{"compound": "SiClI2(ads) → SiI2(ads) + Cl(ads) on Si-terminated tetragonal MoSi2(112)", "method": "harmonic transition-state theory on r2SCAN+rVV10//rev-vdW-DF2", "remark": "the same calculation in rev-vdW-DF2 missed its lab check on barriers; a pose with a barely broken bond is lower; the saddle is mainly another motion than the bond's breaking", "log10 of the reverse rate coefficient in s⁻¹ per surface site at 300 °C, for unit coverages of the reacting species": 5.9}